DFT results

HSE06 gives an O vacancy with added N near the interface of amorphous SiO2 on amorphous InGaZnO4 (1.2 Å into the amorphous InGaZnO4 from interface 2) (remark: one site in one model; not checked against measurements) a binding energy (positive if bound) relative to a free N atom (charge 0 before and after) of 3.66 eV and a binding energy (positive if bound) relative to a free N atom (Fermi level at the CBM of amorphous InGaZnO4) of 4.98 eV.